DFT results

one-shot HSE06 on r²SCAN+rVV10 orbitals and geometries predicts that a substrate-free Hf$_{0.5}$Zr$_{0.5}$O$_{2}$ film 6 cation layers thick, cut parallel to the (110) plane of the tetragonal P42/nmc crystal (indexed on a 3.6 × 3.6 × 5.2 Å cell, Hf and Zr in alternate planes, with 2 HF taken up on each face per 26 Å² cell) (remark: not checked against measurements; the bare film is only metastable; it may have no barrier to the lower form; only metastable) has an energy change from the bare film (per HF taken up, negative if favorable) of -2.251 eV.